With optB88-vdW//r²SCAN+rVV10, we obtain for the reaction Ru(EtCp)(NC4H4) → Ru(EtCp)* + NC4H4* (Ru(EtCp)(NC4H4) = (ethylcyclopentadienyl)(pyrrolyl)ruthenium) at a full inhibitor layer of butanethiol (bound by BuSH → C4H9S* + ½ H2; 5.6 per nm²) on clean TiN(100) surface (surface cell area 1.78 nm²) (remark: not checked against measurements; from a constrained structure, not a true saddle; the inhibitors move aside, over an unknown barrier; the reference layer relaxed to a lower form) an ETS − E(separated reactants) of 6.35 eV and a ΔE‡ shift of the TS level by the inhibitor (inhibited − uninhibited, best site on each) of 6.94 eV.
With transition-state theory on rev-vdW-DF2//r²SCAN+rVV10, we obtain for the reaction HfCp(NMe2)3 → C11H22HfN3* + H* (by C-H scission; HfCp(NMe2)3 = (cyclopentadienyl)tris(dimethylamido)hafnium) at a full inhibitor layer of butanethiol (bound by BuSH → C4H9S* + ½ H2; 6.1 per nm²), less one molecule per cell, on clean (110) surface of tungsten (at a gas pressure of 10 Pa, in a 1.48 nm² simulation cell) (remark: not checked against measurements; from a constrained structure, not a true saddle; the final products' energy is unknown; the reference layer relaxed to a lower form; with estimated vibrations) a log10 of the site-normalised net rate (s⁻¹) at 150 °C, parallel reactions not considered of -63.8, a log10 of the site-normalised net rate (s⁻¹) at 250 °C, parallel reactions not considered of -53.0 and a log10 of the site-normalised net rate (s⁻¹) at 350 °C, parallel reactions not considered of -45.6.
Calculations on the reaction RuCp2 → Ru(C5H5)* + C5H5* (opening one of the surface's Si-O bonds; RuCp2 = bis(cyclopentadienyl)ruthenium) on amorphous SiO2 with 4.1 F per nm² (1.45 nm² cell, gas at 10 Pa) with transition-state theory on ωB97M-V//r²SCAN+rVV10 (remark: r2SCAN+rVV10 missed its lab check on sticking probabilities; one patch of a glass that a learned potential made; the product can fall back, so it assumes a further step that takes 1 s; the slab has a lower form) yield a log10 of the site-normalised net rate (s⁻¹) at 150 °C, parallel reactions not considered of -44.1, a log10 of the site-normalised net rate (s⁻¹) at 250 °C, parallel reactions not considered of -38.0, a log10 of the site-normalised net rate (s⁻¹) at 350 °C, parallel reactions not considered of -33.8 and a log10 of the site-normalised net rate (s⁻¹) at 450 °C, parallel reactions not considered of -30.8.
Calculations on bis(ethylcyclopentadienyl)ruthenium adsorbed on amorphous HfO₂ with a surface F density of 6.7 nm⁻² (surface cell area 1.19 nm²) with optB88-vdW//r²SCAN+rVV10 (remark: not checked against measurements; crowded by its periodic images; one patch of a glass that a learned potential made; the slab has a lower form) yield an energy of molecular adsorption, with negative values meaning bound of -1.48 eV.
Calculations on a full inhibitor layer of imidazole (bound by imidazole → C3H3N2* + ½ H2) on bare Ru(0001) (1.57 nm² cell, 4.4 molecules per nm²) with optB88-vdW//r²SCAN+rVV10 (remark: r2SCAN+rVV10 missed its lab check on layers' densities and losses; this form may be reached only by further steps) yield a reaction energy per molecule, averaged over the layer of -0.98 eV.
With r²SCAN+rVV10, we obtain for the reaction O-[C8H11O2Si]* + MoCl5 → O-MoCl4* + [C8H11O2Si]Cl at a full inhibitor layer of trimethoxy(phenyl)silane (bound by SiPh(OMe)3 + H* → SiC8H11O2* + CH4O; 1.8 per nm²) on non-crystalline Al₂O₃ with 7.2 surface OH groups per square nanometer (surface cell area 1.11 nm²) (remark: not checked against measurements; a product has no bond to the surface, and might desorb; one patch of a glass that a learned potential made; the slab has a lower form) a final-state energy with products adsorbed, relative to reactants at infinite separation of -1.23 eV.
Calculations on the reaction Mo(PhEt)2 → MoC8H10(H)* + C8H10* (addition of the surface's O-H to its PhEt ligand and its Mo, with what it took from the surface in brackets, in which further bonds part too; Mo(PhEt)2 = bis(ethylbenzene)molybdenum) on non-crystalline InGaZnO₄ with 6.9 surface OH groups per square nanometer (surface cell area 1.16 nm²) with r²SCAN+rVV10 (remark: not checked against measurements; one patch of a glass that a learned potential made; the slab has a lower form) yield a reaction energy to the adsorbed products relative to the separated reactants (annealed surface) of -0.73 eV.
With transition-state theory on HSE06-D3(BJ)//r²SCAN+rVV10, we obtain for the reaction O-H* + MoO2Cl2 → O-MoO2Cl* + HCl at a full inhibitor layer of trimethoxy(propyl)silane (bound by Si(nPr)(OMe)3 + H* → SiC5H13O2* + CH4O; 2.0 per nm²) on amorphous WO3 with 4.1 OH per nm² (a model of tungsten's native oxide) (1.46 nm² cell, gas at 10 Pa) (remark: not checked against measurements; a product has no bond to the surface, and might desorb; a surface atom is drawn up, over an unknown barrier; from a constrained structure, not a true saddle; one patch of a glass that a learned potential made; the separated products may be too high; with estimated vibrations) a log10 of the site-normalised net rate (s⁻¹) at 250 °C, parallel reactions not considered of -3.5, a log10 of the site-normalised net rate (s⁻¹) at 400 °C, parallel reactions not considered of -2.9 and a log10 of the site-normalised net rate (s⁻¹) at 550 °C, parallel reactions not considered of -2.5.
With transition-state theory on optB88-vdW//r²SCAN+rVV10, we obtain for the reaction RuCp2 → C10H9Ru* + H* (by C-H scission; RuCp2 = bis(cyclopentadienyl)ruthenium) on bare W-terminated (0001) surface of WC (at a gas pressure of 10 Pa, in a 0.88 nm² simulation cell) (remark: r2SCAN+rVV10 missed its lab check on sticking probabilities; a lower, reacted state exists; the adsorbed molecule has a nearly broken bond; the saddle may be that of another motion) a log10 of the site-normalised net rate (s⁻¹) at 150 °C, parallel reactions not considered of 4.2, a log10 of the site-normalised net rate (s⁻¹) at 250 °C, parallel reactions not considered of 4.2, a log10 of the site-normalised net rate (s⁻¹) at 350 °C, parallel reactions not considered of 4.1 and a log10 of the site-normalised net rate (s⁻¹) at 450 °C, parallel reactions not considered of 4.1.
Calculations on the initial uptake of tetrakis(tert-butoxo)hafnium with no inhibitor on TiN(111) with a full O layer on the sites of the next N layer and one third of the O terminated by H, versus amorphous HfO₂ (6.7 OH/nm²) (precursor pressure of 10 Pa) with transition-state theory on r²SCAN+rVV10 (no better than guessing on published processes) (remark: this method missed its lab check on sticking probabilities; first steps on ideal surfaces, not a film's selectivity; one patch of a glass that a learned potential made; this approach missed its lab check on selectivity) yield a decimal log of the ratio of uptake rates on oxidized TiN and on HfO₂ at 150 °C of 0.0, a decimal log of the ratio of uptake rates on oxidized TiN and on HfO₂ at 250 °C of 0.0 and a decimal log of the ratio of uptake rates on oxidized TiN and on HfO₂ at 350 °C of -0.3.
With r²SCAN+rVV10, we obtain for the reaction MoO2Cl2 → MoO2Cl* + Cl* at a full inhibitor layer of aniline (bound by aniline → C6H6N* + ½ H2; 3.7 per nm²) on clean (110) surface of copper (surface cell area 1.08 nm²) (remark: not checked against measurements; includes a rearrangement of the surface; the inhibitors move aside, over an unknown barrier) a final-state energy with products adsorbed, relative to reactants at infinite separation of -2.14 eV.
With r²SCAN+rVV10, we obtain for the reaction Ru(acac)2(CO)2 → Ru(acac)(CO)2* + acac* (Ru(acac)2(CO)2 = bis(acetylacetonato)dicarbonylruthenium) on non-crystalline TiO₂ with 4.1 surface OH groups per square nanometer (surface cell area 1.46 nm²) (remark: this method missed its lab check on barriers; one patch of a glass that a learned potential made; the saddle may be that of another motion) an ETS − E(separated reactants) of -0.69 eV and a largest Ea from a path minimum of 0.88 eV.
With HSE06-D3(BJ)//r²SCAN+rVV10, we obtain for H2 adsorbed on Si(100)-(2×1), with one H on each dimer atom, carrying the product of Si-H* + Mo(NMe2)4 → Si-Mo(NMe2)3* + HNMe2 (surface cell area 1.18 nm²) (remark: not checked against measurements; the precursor's own reaction is doubtful) an energy of molecular adsorption, with negative values meaning bound of -0.13 eV.
Calculations on the reaction C2H5S* → C2H4 + SH* at a full inhibitor layer of diethyl disulfide (bound by Et2S2 → 2 C2H5S*; 2.6 per nm²) on clean (110) surface of molybdenum (surface cell area 1.54 nm²) with optB88-vdW//r²SCAN+rVV10 (remark: r2SCAN+rVV10 missed its lab check on layers' densities and losses; from a constrained structure, not a true saddle; the saddle may be that of another motion) yield an activation barrier of 1.09 eV.
Calculations on methoxo(methyl)bis(methylcyclopentadienyl)hafnium adsorbed on amorphous Si3N4 with 4.3 F and 4.3 NH per nm² (1.16 nm² cell, gas at 10 Pa) with transition-state theory on r²SCAN+rVV10 (remark: not checked against measurements; one patch of a glass that a learned potential made; the slab has a lower form) yield a log10 of the equilibrium fractional coverage by the intact molecule at 250 °C, ignoring reactions of -6.1.
Calculations on the reaction O-H* + Ta(NMe2)5 → O-Ta(NMe2)4* + HNMe2 (Ta(NMe2)5 = pentakis(dimethylamido)tantalum) on disordered RuO2 layer on Ru(0001), with 3.8 OH per nm² (a model of ruthenium's native oxide) (1.57 nm² cell) with r²SCAN+rVV10 (remark: not checked against measurements; one patch of a glass that a learned potential made) yield a final-state energy with products adsorbed, relative to reactants at infinite separation of -2.83 eV and an annealed-surface reaction energy, separated reactants to separated products of -2.76 eV.